{"formula": "VSb4O12", "sg": "P1, no. 1", "xc": "r2SCAN+U", "m(V) [μB]": 0.78}
{"formula": "Fe2CoPt3", "sg": "Cmmm, no. 65", "xc": "DFT-r2SCAN", "m(Co) [μB]": 2.17}
{"formula": "HgCoF2", "sg": "R-3m, no. 166", "xc": "r2SCAN+U+rVV10", "m(Co) [μB]": 2.65, "m(F) [μB]": 0.08}
{"formula": "EuInI3", "sg": "Cmcm, no. 63", "xc": "r2SCAN+rVV10", "m(Eu) [μB]": 6.92}
{"formula": "V6Mn5Fe", "sg": "Immm", "xc": "DFT-r2SCAN", "m(Fe) [μB]": 2.60}
{"formula": "Rb2NaCu2Cl6", "sg": "C2/m", "xc": "r2SCAN+U+rVV10", "m(Cu) [μB]": 0.30}
{"formula": "Rb2PaU3O12", "sg": "R-3m, no. 166", "xc": "DFT-r2SCAN", "m(U) [μB]": 0.30}
{"formula": "BaMoF6", "sg": "P-1", "xc": "r2SCAN+U", "m(Mo) [μB]": 1.10}
{"formula": "Ra4US6", "sg": "R-3c, no. 167", "xc": "r2SCAN+rVV10", "m(U) [μB]": 1.92}
{"formula": "LiTlPuCl6", "sg": "P-31c, no. 163", "xc": "r2SCAN+U", "m(Pu) [μB]": 3.87}
{"formula": "Ba2CrAmO6", "sg": "Fm-3m", "xc": "r2SCAN+U", "m(Cr) [μB]": -2.47, "m(Am) [μB]": 3.85, "m(O) [μB]": -0.07}
{"formula": "BaHgNpBr6", "sg": "P312, no. 149", "xc": "r2SCAN+rVV10", "m(Hg) [μB]": -0.04, "m(Np) [μB]": 3.02}
{"formula": "CeAl(BO3)2", "sg": "R-3, no. 148", "xc": "r2SCAN+U", "m(Ce) [μB]": 0.96}
{"formula": "C12H24CoN18O10", "sg": "P-1, no. 2", "xc": "r2SCAN+rVV10", "m(Co) [μB]": 2.60}
{"formula": "Yb2CrH6", "sg": "Fm-3m", "xc": "DFT-r2SCAN", "m(Yb) [μB]": 0.24, "m(Cr) [μB]": 1.15}
{"formula": "Rh2FeGe", "sg": "I4/mmm", "xc": "DFT-r2SCAN", "m(Rh) [μB]": 0.44, "m(Fe) [μB]": 3.32}
{"formula": "Li2NiRh2O6", "sg": "C2/m, no. 12", "xc": "r2SCAN+U", "m(Ni) [μB]": 1.41, "m(Rh) [μB]": -0.44}
{"formula": "SrIr2", "sg": "Fd-3m", "xc": "DFT-r2SCAN", "m(Ir) [μB]": 0.26}
{"formula": "Fe14CoRu", "sg": "Cmmm, no. 65", "xc": "DFT-r2SCAN", "m(Co) [μB]": 1.94, "m(Ru) [μB]": 0.81}
{"formula": "Fr3AmSb2O6", "sg": "P-3m1, no. 164", "xc": "DFT-r2SCAN", "m(Am) [μB]": 5.48}
{"formula": "Na3PaNp2S6", "sg": "C2/m, no. 12", "xc": "DFT-r2SCAN", "m(Pa) [μB]": 1.15, "m(Np) [μB]": 3.73}
{"formula": "K2LiVAs2", "sg": "Ibam, no. 72", "xc": "r2SCAN+rVV10", "m(V) [μB]": 1.92, "m(As) [μB]": -0.11}
{"formula": "CuNiF2", "sg": "R-3m, no. 166", "xc": "r2SCAN+U+rVV10", "m(Ni) [μB]": 1.71, "m(F) [μB]": 0.11}
{"formula": "K4LiPu3O8", "sg": "R-3m, no. 166", "xc": "DFT-r2SCAN", "m(Pu) [μB]": 3.87}
{"formula": "Yb2AmSbO6", "sg": "P21/c, no. 14", "xc": "DFT-r2SCAN", "m(Yb) [μB]": -0.32, "m(Am) [μB]": 5.79}
{"formula": "C18H14Cl4CuN4O10", "sg": "P-1, no. 2", "xc": "r2SCAN+rVV10", "m(Cu) [μB]": 0.72}
{"formula": "NaAgRhF6", "sg": "P42nm, no. 102", "xc": "DFT-r2SCAN", "m(Ag) [μB]": 0.24, "m(Rh) [μB]": 0.38}
{"formula": "NiPt3", "sg": "P-6m2", "xc": "DFT-r2SCAN", "m(Ni) [μB]": 1.13}
{"formula": "A15 V3Ge", "xc": "DFT-r2SCAN", "m(V) [μB]": 0.12}
{"formula": "MgTi2(PO4)3", "sg": "R-3c, no. 167", "xc": "r2SCAN+U", "m(Ti) [μB]": 0.37}
{"formula": "CdCrSnS4", "sg": "Imma, no. 74", "xc": "DFT-r2SCAN", "m(Cr) [μB]": 2.63, "m(Sn) [μB]": -0.10}
{"formula": "Rb2CoBeH6", "sg": "P-3m1", "xc": "DFT-r2SCAN", "m(Co) [μB]": 0.74}